Calculated properties

cubic CsKSiF6 [F-43m, no. 216] | DFT (LDA) | polycrystalline shear wave velocity 1.468 km/s | elastic Debye temperature θD 195.0 K